Task: estimate the PW6B95-D3(BJ) on a saddle from the learned potential OrbMol-v2 result for the gas-phase oxidative addition NbHCp2 + HI → NbH2Cp2I (remark: not checked against measurements; DFT didn't confirm this saddle).
Answer: triplet transition-state electronic energy versus separated reactants 92.8 kJ mol⁻¹

Q: What does PBE0-D3(BJ) on a saddle from the learned potential OrbMol-v2 give for the protonolysis reaction RuHF4(g) + H2(g) → RuH2F3(g) + HF(g) (remark: not checked against measurements; DFT didn't confirm this saddle)?
A: The transition-state electronic energy relative to the separated reactants (quartet path, step 2 of 2) is 127.8 kJ/mol.

Q: What does ωB97M-V on a saddle from the learned potential OrbMol-v2 give for the protonolysis reaction RhHCl2(g) + H2(g) → RhH2Cl(g) + HCl(g) (remark: not checked against measurements; DFT didn't confirm this saddle)?
A: The triplet transition-state electronic energy versus separated reactants is 65.4 kJ mol⁻¹.

Task: estimate the PBE0-D3(BJ) on a saddle from the learned potential OrbMol-v2 result for the gas-phase ligand exchange Ir(Me-amd)(CO)2 + Al(CH3)3 → Ir(CH3)(CO)2 + Al(Me-amd)(CH3)2 (Me-amd: N,N'-dimethylacetamidinate) (remark: not checked against measurements; DFT didn't confirm this saddle).
Answer: zero-point-exclusive TS energy relative to the reactants at infinite separation (S = 0 path, elementary step 2 of 2) -140.9 kJ mol⁻¹

Q: What does ωB97M-V on a saddle from the learned potential OrbMol-v2 give for the gas-phase abstraction Ni(EtCp)2 + OH → Ni(cyclo[C(CH2CH2)CHCHCHCH])(EtCp) + H2O (remark: not checked against measurements; DFT didn't confirm this saddle)?
A: The saddle-point electronic energy relative to the reactant asymptote on the doublet potential energy surface is 67.1 kJ mol⁻¹.

Q: What does r2SCAN-D4 on a saddle from the learned potential OrbMol-v2 give for the gas-phase silylation Ta(CH3)3Cl2 + Si2H6 → Ta(SiH3)(CH3)2Cl2 + SiH3CH3 (remark: not checked against measurements; DFT didn't confirm this saddle)?
A: The electronic energy of the singlet transition state relative to the separated reactants is 127.7 kJ mol⁻¹.

Task: estimate the r2SCAN-D4 on a saddle from the learned potential OrbMol-v2 result for the gas-phase ligand exchange RuHF4 + BH3 → RuH2F3 + BH2F (remark: not checked against measurements; DFT didn't confirm this saddle).
Answer: transition-state electronic energy relative to the separated reactants (doublet path, step 2 of 2) -40.9 kJ/mol

Task: estimate the PW6B95-D3(BJ) on a saddle from the learned potential OrbMol-v2 result for the protonolysis reaction WO(NH2)Cl3(g) + NH3(g) → WO(NH2)2Cl2(g) + HCl(g) (remark: not checked against measurements; DFT didn't confirm this saddle).
Answer: electronic energy of the singlet transition state relative to the separated reactants 15.5 kJ mol⁻¹

Task: estimate the PBE0-D3(BJ) on a saddle from the learned potential OrbMol-v2 result for the vapor-phase conversion of HfI4 and Zn(C2H5)2 into Hf(C2H5)I3 and Zn(C2H5)I by exchange of ligands (remark: not checked against measurements; DFT didn't confirm this saddle).
Answer: electronic energy of the singlet transition state relative to the separated reactants -42.3 kJ mol⁻¹

Q: What does PW6B95-D3(BJ) on a saddle from the learned potential OrbMol-v2 give for the oxidative addition reaction RuH2(PF3)3 + HI → RuH3I(PF3)3 in the gas phase (remark: not checked against measurements; DFT didn't confirm this saddle)?
A: The zero-point-exclusive TS energy relative to the reactants at infinite separation (S = 0 path, elementary step 2 of 2) is -71.3 kJ mol⁻¹.

Q: What does r2SCAN-D4 on a saddle from the learned potential OrbMol-v2 give for the vapor-phase conversion of MoO2(C2H5)Br and Zn(C2H5)2 into MoO2(C2H5)2 and Zn(C2H5)Br by exchange of ligands (remark: not checked against measurements; DFT didn't confirm this saddle)?
A: The electronic energy of the singlet transition state relative to the separated reactants is -25.7 kJ mol⁻¹.

Q: What does ωB97M-V on a saddle from the learned potential OrbMol-v2 give for the insertion reaction B(CH3)3 + SiCl2 → CH3B(CH3)SiCl2CH3 in the gas phase (remark: not checked against measurements; DFT didn't confirm this saddle)?
A: The electronic energy of the singlet transition state relative to the separated reactants is -13.2 kJ mol⁻¹.